compound  symmetry  system  theory  remark  conduction-band effective mass [m0]  observed
MgZn6S6Se  R3m  -  SG4  -  0.16  -
C8H10  P2_1/c  pressure: 4 GPa  OFR2  -  1.77  -
ordered In0.25Ga0.5Al0.25As  I-4  -  SCAN  -  0.06  -
CaMg2Hg3O6  C2/m  -  DFT-PBEsol  doubtful  0.51  -
CClP  I4mm  pressure: 1.5 GPa  rVV10  -  0.83  -
PbZn3S2Se2  Pmm2  -  DFT-r2SCAN  -  0.43  -
ordered ZnGa1.5Al0.5O4  R-3m  -  revTPSS  -  0.25  -
AgAlSnSe4  I-4  -  DFT-r2SCAN  -  0.20  -
C14H16N2Se6  P-1  at 4 GPa  HISS  -  1.31  -
S  Pnnm  at 3 GPa  rev-vdW-DF2  -  0.45  -
ordered NaBa0.5Sr0.5BO3  Cm  ε_biax = +2% in the (100) plane  DFT-HSE06  -  0.51  -
Li2TlCl5  I4mm  -  DFT-PBEsol  -  0.47  -
CAsF5N2OTe2  P21/c  -  rVV10  -  1.81  -
R-Nb2O5  C2/m  -1.2% uniaxial strain along [001]  DFT-r2SCAN  -  0.60  Nb2O5 (α): electron mass = 4 m_e (oxygen-deficient, n-type, Seebeck effect)
NiAs-type BaO  P63/mmc  -2% biaxial strain in the (10-10) plane  DFT-r2SCAN  doubtful  0.57  unstrained BaO (phase not stated): electron mass = 0.86 m_e (500 to 700 K, polaron, Hall mobility)
BaAu2SiS3Se  P1  -  SG4  -  0.30  -
C6Br6  P21/c  +0.75% biaxial strain in the (100) plane  N12  -  0.66  -
Ba2Pd2TeSeO12  C2  -  r²SCAN+rVV10  -  1.63  -
SnS2O8  C2/m  -  DFT-HSE06  -  0.74  -
Ba2ScNbO6  Amm2  -  mBJ  -  1.35  -
ZrTi3Pt4In2Sb2  C2  -  DFT-r2SCAN  doubtful  1.09  -
I2Br  C2  -  PBEsol+D3(BJ)  -  0.72  -
Ba2C3  Pnnm  -  PBEsol+D3  -  0.89  -
Pb5HgSe6  C2/m  -  DFT-r2SCAN  -  0.18  -